Na2LiIrBr6 [R3]
functional: r2SCAN + SOC
valence-band spin-splitting energy: 15 meV
conduction-band spin splitting: 6 meV

BaHgCr2O8 [R-3]
functional: r2SCAN meta-GGA
calculated energy band gap: 2.5 eV

Ni9Al3C [P4/mmm]
functional: r2SCAN meta-GGA
calculated energy band gap: 0.0 eV

RbSc(CO3)2 [C2/c]
functional: r2SCAN meta-GGA
number of 4p electrons per rubidium atom in filled states: 6.0
Rb 4p-band center vs. VBM (occupied states): -8.72 eV
number of 3d electrons per scandium atom in filled states: 1.2
Sc 3d-band center vs. VBM (occupied states): -3.90 eV
number of 2p electrons per carbon atom in filled states: 1.4
C 2p-band center vs. VBM (occupied states): -5.89 eV

Nb2Rh6B [Fm-3m]
functional: r2SCAN meta-GGA
first-neighbor distance r(Rh–B): 2.04 angstrom
first-neighbor distance r(Nb–Rh): 2.80 angstrom

CaCoF4 [I41/a]
functional: r2SCAN+U
average spin moment per Co atom including induced moments: 3 Bohr magnetons

UGeS [P4/nmm]
functional: r2SCAN meta-GGA
D(E_F) with spin-orbit interaction: 1.00 per eV per atom

RbLuP2O7 [P21/c]
functional: r2SCAN meta-GGA
EFG tensor eigenvalue V_zz for Rb: -3.32 ×10²¹ V/m²
Rb quadrupolar asymmetry parameter η_Q: 0.11
magnitude of the Rb quadrupole coupling constant: 10.7 MHz
highest Rb NQR frequency: 5.36 MHz
EFG tensor eigenvalue V_zz for Lu: 7.77 ×10²¹ V/m²
Lu quadrupolar asymmetry parameter η_Q: 0.57

HfPdSi [P21/m]
functional: r2SCAN meta-GGA
first-neighbor distance r(Pd–Si): 2.45 angstrom
first-neighbor distance r(Hf–Si): 2.71 angstrom

ScTiIr2 [P4/mmm]
functional: r2SCAN meta-GGA
formation energy from the elements: -1.0 eV per atom

LaYAl6 [P-6m2]
functional: r2SCAN meta-GGA
remark: metallic, and in good metals electrons carry most of the heat
Pugh's ductility index (B/G): 1.57
longitudinal wave speed c_L: 5.75 km/s
transverse wave speed c_T: 3.37 km/s
average sound speed v_avg: 3.74 km/s
Debye temperature: 403 K
minimum lattice thermal conductivity κ_min: 0.91 W/m·K

CsCr5Te8 [C2/m]
functional: r2SCAN+rVV10
average Bader charge of Cs: 0.78 e
average Bader charge of Cr: 1.00 e
average Bader charge of Te: -0.72 e

NiPtCuGa [F-43m]
functional: r2SCAN meta-GGA
μ_Ni: 0.13 Bohr magnetons

Mg3InGa8 [P3m1]
functional: r2SCAN meta-GGA
partial DOS of In 5s states at E_F per eV and In atom: 0.18
partial DOS of In 5p states at E_F per eV and In atom: 0.28
partial DOS of Ga 4s states at E_F per eV and Ga atom: 0.099
partial DOS of Ga 4p states at E_F per eV and Ga atom: 0.30

BaCaSn [P4/nmm]
functional: r2SCAN meta-GGA
effective hole mass parallel to the ab plane: 0.81 m0
c-axis hole mass m_h,c: 4.0 m0

SrCaCd2F8 [I-4m2]
functional: r2SCAN meta-GGA
electron band mass: 0.54 m0

MnNbF6 [Fm-3m]
functional: r2SCAN+U
E_above_hull: 7 meV/atom
crystallographic density D_x: 3.17 g/cc

Na4B2O5 [C2/c]
functional: HSE06 hybrid DFT
calculated energy band gap: 5.7 eV

YTi2Ir3 [P4/mmm]
functional: r2SCAN meta-GGA
remark: metallic, and in good metals electrons carry most of the heat
Pugh's ductility index (B/G): 2.27
longitudinal wave speed c_L: 4.87 km/s
transverse wave speed c_T: 2.57 km/s
average sound speed v_avg: 2.87 km/s
Debye temperature: 336 K
minimum lattice thermal conductivity κ_min: 0.86 W/m·K

Ti5WRu6 [Immm]
functional: r2SCAN meta-GGA
average Bader volume of Ti: 9.1 Å³
average Bader volume of W: 15.1 Å³
average Bader volume of Ru: 18.9 Å³

SrC2 [C2/m]
functional: r2SCAN shifted to the HSE06 gap
refractive index along the b axis at 589 nm: 1.79
real part of the refractive index for E ∥ c at 589 nm: 1.94
RI (589 nm, ⊥ bc plane): 1.96

BaAl2Se4 [I4/m]
functional: r2SCAN+rVV10 shifted to the HSE06 gap
direct-transition absorption onset at α = 1 × 10⁴ cm⁻¹: 3.66 eV
calculated absorption onset relative to the band gap: 0.11 eV
direct-transition absorption onset at α = 10 × 10⁴ cm⁻¹: 4.43 eV
α at 589 nm (direct transitions only): 0.00 per μm
ideal PCE at 0.5 μm absorber thickness (direct transitions only): 0.6 %

Fr2Cl13 [P-1]
functional: r2SCAN+rVV10
D(E_F) with spin-orbit interaction: 0.08 per eV per atom

C13H22O2 [Cc]
functional: r2SCAN+rVV10
E_above_hull: 139 meV/atom
crystal binding energy relative to isolated atoms: 4.44 eV per atom
crystallographic density D_x: 1.21 g/cc